First-principles data

With HSE06, we obtain for Li (interstitial) at the boundary between the GaAs layer and the underlying Ge(001) (sheet concentration of 1.55×10¹⁴ atoms/cm²) a segregation energy (from the interior of Ge) of -0.11 eV, a segregation energy (from the interior of GaAs) of -0.27 eV and a partition energy (inside GaAs less inside Ge) of 0.16 eV. Calculations on Zn0.5625Cd0.4375S0.25Te0.75/Hg0.4375Cd0.5625S0.6875Te0.3125 on ZnTe(001) with HSE06 with spin–orbit coupling yield an electron barrier from the first layer into the second of -0.910 eV, a hole barrier from the first layer into the second of 0.161 eV, a calculated first layer's gap of 1.414 eV and a calculated second layer's gap of 0.664 eV.